| Crystal | Symmetry | Case | Method | Remark | Result |
|---|---|---|---|---|---|
| PtCu3 | Pm-3m | - | GGA-PBEsol | not checked against measurements | Fermi surface area (both spin channels included) 35.4 Å⁻²; average Fermi velocity 7.73 ×10⁵ m/s; g(E$_F$), electronic density of states per atom at the Fermi level 0.449 states/(eV atom) |
| OH adsorbed on Rh(111) precovered with 6.0 CO per nm² | - | 1.01 nm² cell | rev-vdW-DF2 | - | shortest O–Rh bond length between adsorbate and surface 2.12 Å; length of the O–H bond in the adsorbed state 0.98 Å |
| reactant complex of the gas-phase reaction CH3CH2SH + Si(OH)3(Si(OH)3) → SiH(OH)3 + Si(OH)3(SCH2CH3) | - | singlet; second reactant: a molecular model of an oxygen vacancy, which is an Si-Si bond; surface modeled: silica | ωB97X-D3(BJ) | - | r_Si–S (bond formed during the reaction) 5.05 Å; silicon-sulfur bond order from Mayer analysis for the bond that the reaction forms 0.00 |
| bare MgO(100) | - | etch step F2(g) → F (on 1 Mg and 1 O) + F (on 1 Mg) (F2 breaking its F-F bond), 1.41 nm² cell | HSE06-D3(BJ)//r2SCAN+rVV10 | not checked against measurements | product energy relative to the separated reactants -1.14 eV |
| amorphous indium-gallium oxide (1:2 In:Ga) | - | Ga atom (bonded to 4 O; 3.23 Å from the defect) at an O vacancy (charge +2; the missing O was bonded to 4 In; nearest metals In at 2.0 Å, In at 2.2 Å, In at 2.5 Å, Ga at 3.2 Å and In at 3.5 Å) | LAK on r2SCAN geometries | such values missed their lab check; a learned potential made the glass; includes a lasting rearrangement of the glass | quadrupole interaction constant C_Q of the ⁷¹Ga nucleus 3.2 MHz |
| InGaZnO4 | P2/m | Al on Ga's site next to interstitial O, Ga and Zn ordered in rows, charge +2, C1 symmetry, local vibrational mode: the 5th highest of 5, mostly of atoms other than the defect's O and Al | r²SCAN | its lab check passed, but had no case like this; may lie within the host's longitudinal optical band | harmonic ¹⁶O → ¹⁸O isotope shift for the defect O atom -2.0 1/cm |
| amorphous SiO$_2$ with 4.1 OH/nm² | - | bis(ethylcyclopentadienyl)ruthenium adsorbed on a full inhibitor layer of 1,2,4-triazole (bound by triazole + OH* → C2H2N3* + H2O; 3.4 per nm²), A = 1.45 nm² per cell | rev-vdW-DF2//r2SCAN+rVV10 | not checked against measurements; one patch of a glass that a learned potential made; the slab has a lower form | ΔE$_{ads}$ for the molecularly adsorbed state (negative = stable) -0.71 eV |
| cubic tantalum metal | Im$\bar{3}$m, No. 229 | freestanding [111]-oriented nanowire, 0.75 nm in diameter,, 7 atoms/cell | RPBE on rescaled r2SCAN geometries | functionals differ widely on its moments | maximum atomic magnetic moment 0.00 μ_B |
| SiH$_2$I$_2$(ads) → SiH$_2$I(ads) + I(ads) on Si-terminated TaSi$_2$(10$\bar{1}$2) | - | - | optB88-vdW//rev-vdW-DF2 | not checked against measurements; the surface itself rearranges | reaction energy at infinite separation of the adsorbed species -0.91 eV |
| gaseous CH2NH2⁻ | - | singlet, anion of: aminomethyl radical | ωB97X-D3(BJ) | the ion is at best metastable | shortest C–H bond length 1.104 Å; largest bond distance r(C–H) 1.110 Å; d(C–N) 1.502 Å; shortest N–H bond length 1.011 Å; largest bond distance r(N–H) 1.021 Å |
| amorphous In-Ga oxide (In:Ga = 1:1) | - | O atom (bonded to 2 In and 1 Ga; 2.73 Å from the defect) at interstitial H (charge -1; as H on metal; nearest metals In at 1.8 Å, Ga at 2.1 Å, In at 2.3 Å, Ga at 3.3 Å and In at 3.4 Å) | r²SCAN | such values missed their lab check; a learned potential made the glass; usually not the lowest form at this charge | ¹⁷O C_Q 5.43 MHz; quadrupolar asymmetry 0.41 |
| Mg solute at the Cu(111)∥BLG coincidence-lattice interface | - | area per solute 0.66 nm², commensurate at 12:13 surface cells, twist angle of 16.1°, in-plane strains of -1.5% and -1.5% in the graphene | r2SCAN+rVV10 | not checked against measurements; an idealized interface, with no sites tried inside the graphene | E$_{seg}$,min (from a bulk Cu substitutional site, negative if bound) -0.54 eV |
| cubic nickel monoaluminide | Pm$\bar{3}$m, No. 221 | free-standing (111) nanofilm (thickness 1.07 nm), 13 atomic layers, Al-terminated on both sides, ordered N adlayer of 7.1 atoms/nm² on the top surface, T = 300 K, transport along [10$\bar{1}$], projected onto atomic spheres | r²SCAN | - | fraction of the ballistic conductance carried by layer 6 from the top (Ni) 14.3 %; fraction of the ballistic conductance carried by layer 7 from the top (Al) 1.4 %; fraction of the ballistic conductance carried by layer 8 from the top (Ni) 16.8 %; fraction of the ballistic conductance carried by layer 9 from the top (Al) 1.2 %; fraction of the ballistic conductance carried by layer 10 from the top (Ni) 14.9 %; fraction of the ballistic conductance carried by layer 11 from the top (Al) 1.5 % |
| isolated neutral He–Rb atom pair | - | lowest-lying state found, central collision (b = 0), energy in the centre-of-mass frame | scalar-relativistic ωB97M-V | not checked against measurements | distance of closest approach at 1 eV 1.958 Å; distance of closest approach at 3 eV 1.641 Å; distance of closest approach at 10 eV 1.290 Å; distance of closest approach at 30 eV 0.952 Å; distance of closest approach at 100 eV 0.642 Å; distance of closest approach at 300 eV 0.4295 Å |
| amorphous MoO$_3$ with an OH density of 4.1 nm⁻², as a model of native Mo oxide | - | reaction MoOCl4 → MoOCl3* + Cl*, A = 1.46 nm² per cell | HSE06-D3(BJ)//r2SCAN+rVV10 | r2SCAN+rVV10 missed its lab check on barriers; from a constrained structure, not a true saddle; one patch of a glass that a learned potential made | activation barrier from the adsorbed state 0.79 eV; E$_{TS}$ relative to the separated reactants -0.19 eV |
| conversion of adsorbed C$_2$H$_2$ and adsorbed oxygen into adsorbed CHC and adsorbed OH on Mo(111) | - | - | rev-vdW-DF2 | not checked against measurements | reaction energy at infinite separation of the adsorbed species 0.30 eV |
| Th at the coincidence interface of Ir(111) with Ti-terminated TiN(111) | - | one solute atom per 1.02 nm², matched at 16:13 surface cells, rotated by 13.9°, TiN strained by 0.8% and 0.8% | RPBE | not checked against measurements; an idealized interface, with no sites tried inside the TiN | E$_{seg}$,min (from a bulk Ir substitutional site, negative if bound) -0.63 eV |
| β-silicon nitride | P6$_3$/m, No. 176 | Si$_\text{N}$–V$_\text{N}$, charge -1, spin 1/2, on the N site with 3 Si at a mean 1.74 Å and the N site with 3 Si at a mean 1.74 Å, about C1 symmetry, nucleus: Si with 3 N at 1.74 to 1.78 Å and 1 Si at 2.21 Å, 4.73 Å from the atom with the most spin | r2SCAN on HSE06 geometries | this charge is never the stable one; the isotropic part lacks core polarization | Fermi-contact hyperfine coupling a for silicon-29 -196 MHz; silicon-29 dipolar hyperfine coupling constant (A∥ − A$_{iso}$)/2 -13.8 MHz |
| amorphous multicomponent oxide with In, Ga and Zn cations in a mole ratio of 5:1:6 | - | O atom (bonded to 2 In and 2 Zn at 2.01 to 2.17 Å), pristine structure from quench run 1 | r2SCAN with semicore states | such values missed their lab check; a learned potential made the glass | ¹⁷O C_Q 2.82 MHz |
| (2×1)-reconstructed Si(100) surface with each dimer atom capped by one H | - | Cl atom (in Cl5Si2; bonded to Si; one of 5 alike) of the adsorbed product of the step Si-H* + Si2Cl6 → Si-Si(SiCl3)Cl2* + HCl (SiCl3 = trichlorosilyl), coverage = 0.85/nm2 | r2SCAN+rVV10 | the product may have lower forms | Cl–Si bond length 2.03 Å; height h above the top non-H atom of the adsorbate-free slab 5.6 Å |
| *Al(C$_2$H$_5$)I$_2$ → *Al(C$_2$H$_5$)I + *I on theta-CuAl$_2$(001) (Al-terminated) | - | - | RPBE//rev-vdW-DF2 | - | activation energy from the adsorbed reactant 0.21 eV; E$_a$,app (from the gas-phase reactant) -0.87 eV |
| dehydrogenation of CH$_3$CH$_2$OH* to CH$_3$CH$_2$O* by adsorbed N,N'-dimethylacetamidinate to form the adsorbed amidine on Cu(111) | - | HMe-amd: N,N'-dimethylacetamidine, Me-amd: N,N'-dimethylacetamidinate | harmonic transition-state theory on rev-vdW-DF2 | this method missed its lab check on barriers | log10 of the forward rate constant in site⁻¹ s⁻¹ at 200 °C and unit coverages 12.2; log10 of the forward rate constant in site⁻¹ s⁻¹ at 300 °C and unit coverages 12.0; log10 of the forward rate constant in site⁻¹ s⁻¹ at 400 °C and unit coverages 11.9; 300 °C reverse rate constant per site at unit coverages, log10(k/s⁻¹) 11.8 |
| monoclinic hafnia | P2$_1$/c, No. 14 | B$_\text{i}$ defect, charge -2, spin 1/2, about C1 symmetry, nucleus: B with 1 O at 1.48 Å and 5 Hf at 2.26 to 2.83 Å, part of the defect and with the most spin | HSE | this charge is never the stable one; in a test radical the isotropic part was over 25% off the all-electron value | A(¹¹B) principal value (smallest in magnitude) -2.82 MHz; boron-11 HFC principal value (second largest in magnitude) -6.33 MHz; largest-magnitude principal value of A(¹¹B) 77.8 MHz; part of the ¹¹B hyperfine constant a$_{iso}$ due to core-electron spin polarization -35.4 MHz |
| conversion of adsorbed CH$_3$CH and adsorbed oxygen into adsorbed CH$_2$CH and adsorbed OH on Pt(111) | - | - | harmonic transition-state theory on optB88-vdW//rev-vdW-DF2 | the same calculation in rev-vdW-DF2 missed its lab check on barriers | log10 of the forward rate constant in site⁻¹ s⁻¹ at 200 °C and unit coverages 2.3; log10 of the forward rate constant in site⁻¹ s⁻¹ at 300 °C and unit coverages 4.2; log10 of the forward rate constant in site⁻¹ s⁻¹ at 400 °C and unit coverages 5.5; 300 °C reverse rate constant per site at unit coverages, log10(k/s⁻¹) 3.1 |
| GaN (wurtzite), Y content 16.7% of cation sites | - | (0001) film, +1% biaxial strain, one Ga$_{40}$Y$_8$N$_{48}$ SQS, single-domain | GGA-PBEsol | not checked against measurements | stiffness matrix element C11 264 GPa; stiffness matrix element C12 117 GPa; stiffness matrix element C13 105 GPa; stiffness matrix element C33 252 GPa; stiffness matrix element C44 76 GPa |
| antipolar o-HfO$_2$ (Pbca) with 6.25% of cation sites occupied by Sc and 6.25% by Ta | - | zero external stress, random alloy modelled by one Hf$_{28}$Sc$_2$Ta$_2$O$_{64}$ SQS | r²SCAN | not checked against measurements | energy relative to the polar orthorhombic Pca2_1 phase -14.2 meV per formula unit |
| gas-phase dissociative electron attachment e⁻ + c-C3H6 → C3H5 (SMILES [CH]1CC1) + H⁻ | - | parent molecule: cyclopropane | PBE0-D3(BJ)//ωB97X-D3(BJ) | not checked against measurements | thermodynamic threshold energy at 0 K 3.86 eV |
| the aqueous cleavage of the Ge-O bond of Ge(OH)3-OSiH3 (a cluster model of SiGe's oxide) by HF2⁻ | - | 3 further explicit waters, etchant at 1 mol/L, associative path | LC-ωPBE-D3(BJ)/SMD//B3LYP-D4 | this method missed its lab check | G$_{rel}$ of the reactant complex (RC) at 25 °C, with the infinitely separated reactants set to zero 16.5 kJ mol⁻¹; G(TS1) − G(separated reactants) for Ge–F formation at 25 °C 34.2 kJ mol⁻¹; Gibbs free energy change for forming the intermediate adduct from the separated reactants at 25 °C 13.0 kJ mol⁻¹; Gibbs free energy ΔG at 25 °C of the second transition state, in which the Ge–O bond breaks and H is transferred, referenced to infinitely separated reactants 42.8 kJ mol⁻¹; ΔG(separated reactants → product complex) at 25 °C 1.9 kJ mol⁻¹ |
| isolated neutral P–Te atom pair | - | lowest-energy state found, with respect to the isolated atoms | scalar-relativistic PBE0 | not checked against measurements | interatomic potential at 0.6 Å 856.9 eV; interatomic potential at 0.7 Å 517.7 eV; interatomic potential at 0.8 Å 317.4 eV; interatomic potential at 0.9 Å 202.2 eV; interatomic potential at 1 Å 133.7 eV; interatomic potential at 1.1 Å 90.40 eV |
| gaseous SnS⁻ | - | doublet, anion of: tin monosulfide | ωB97X-D3(BJ) | - | Hirshfeld charge q(Sn) -0.34 e; Hirshfeld charge q(S) -0.66 e; Hirshfeld spin density on Sn 0.84; Hirshfeld spin density on S 0.16 |
| amorphous multicomponent oxide with In, Ga and Zn cations in a mole ratio of 5:1:3 | - | O atom (bonded to 1 In and 3 Zn; to 2 In and 2 Zn without the defect; 3.30 Å from the defect) at an O vacancy holding one H (charge -1; as H on metal; the missing O was bonded to 2 In, 1 Ga and 1 Zn; nearest metals In at 1.8 Å, In at 1.9 Å, In at 2.7 Å, In at 3.3 Å and Ga at 3.6 Å) | HSE06 on r2SCAN geometries | such values missed their lab check; a learned potential made the glass; it may ionize in a larger cell; metals trap two of the electrons, and in HSE06 such forms are almost never as stable as charge +1 | ¹⁷O C_Q -2.22 MHz |
| amorphous multicomponent oxide with In, Ga and Zn cations in a mole ratio of 4:2:3 | - | O atom (bonded to 1 In, 1 Ga and 1 Zn; 3.57 Å from the defect) at interstitial H (charge -1; as a hydroxyl; nearest metals Ga at 2.3 Å, Zn at 2.5 Å, Zn at 2.5 Å, Zn at 2.5 Å and Ga at 2.6 Å) | r²SCAN | such values missed their lab check; a learned potential made the glass; it may ionize in a larger cell; metals trap two of the electrons, and in HSE06 such forms are almost never as stable as charge +1 | ¹⁷O C_Q 5.70 MHz; quadrupolar asymmetry 0.43 |